## isolated slab with 6 metal-atom layers built from bulk antipolar Pbca HfO2 in the (010) orientation, indices based on a 10.0 × 5.2 × 5.0 Å unit cell, F substituted for 2 O per 50 Å² on each face, 2 F per O removed
LDA on r2SCAN+rVV10 geometries results
remark: not checked against measurements; the bare film is only metastable
energy change from the bare film (per O replaced by 2 F, taking up HF and giving off H2O, negative if favorable): -3.082 eV